[r2SCAN] titanium nitride (Fm3̄m, cubic), under (110)[001] shear, all other stress components relaxed (remark: past the first instability in r2SCAN): length of the most stretched Ti–N bond at 31.5% shear strain = 2.184 Å, length of the most stretched Ti–N bond at 35% shear strain = 2.209 Å, length of the most stretched Ti–N bond at 38.5% shear strain = 2.248 Å, length of the most stretched Ti–N bond at 42% shear strain = 2.310 Å, length of the most stretched Ti–N bond at 45.5% shear strain = 2.363 Å